Compound  Space group  Functional  Calculated band gap [eV]
Li11TiSb5  Cm  HSE06  0.61